DFT results

compound; symmetry; system; theory; remark; result
gaseous GaC12H26NO3, the monomer of Ga2(C11H23NO3)2(Me)2 (C11H23NO3 has SMILES COCCN(CC(C)(C)[O-])CC(C)(C)[O-]); -; from the crystal with space group P-1, 1 formula unit per primitive cell, hypothetical packing copied from the Al analogue; rev-vdW-DF2; -; "dipole moment μ 5.45 D; lowest harmonic frequency 23 1/cm"
tetragonal Al4Ca; I4/mmm, No. 139; reconfigured defect derived from C substituting for Al, initially on the 4d Al site; RPBE + defect scattering theory; "not checked against measurements; a host atom left its site as it relaxed; may depend on the cell's size"; Tr(Δρ_0)/(3c) (c → 0) 63.8 μΩ cm per at.%